Simulation summary

unsupported 6-cation-layer (001) slab cleaved from ferroelectric o-ZrO₂ (Pca21), polar c axis, 1×2 cell, 2 OH⁻ on the P+ face and 2 H⁺ on the P− face, 2 Nd_Zr + 1 V_O per 53 Å² cell, Nd in the outermost cation layer of the P− face / r2SCAN on r2SCAN+rVV10 geometries (remark: the same calculation in r2SCAN+rVV10 missed its lab check; includes a rearrangement of a face with the dopants in the middle) / Nd segregation energy relative to the central layer of the film, negative for favorable segregation: -0.493 eV per Nd